Computed values

cubic KO3Ta (space group No. 221), cubic perovskite structure, in tension along [100], other stresses relaxed; DFT (r2SCAN); Ta-O bond length (most elongated bond of this type) under a tensile strain of 0% 1.995 angstrom